Within r2SCAN+rVV10, ZrRhNiIn (space group F-43m) is found to have an average DOS within approximately ±0.2 eV of the Fermi level of 0.711 states/eV per atom and a ⟨v_F⟩ of 3.976 10⁵ m/s.